crystal  system  theory  remark  length of the new Si-O bond in the product (shorter of two) [Å]  length of the new Si-O bond in the product (longer of two) [Å]
Si0.5Ge0.5(100)-(2×1), with one H on each dimer atom  etch step (*GeH)(*Si)2SiH + H2O2(g) → (*GeH)(*Si)SiH(OH) + *Si(OH) (H2O2 breaking the Si-Si back bond), at the Si that starts bonded to H at 1.49, Si at 2.35, Si at 2.36 and Ge at 2.46 Å, whose 2.36 Å bond breaks, 1.22 nm² cell  r2SCAN+rVV10  one random arrangement of the alloy  1.68  1.68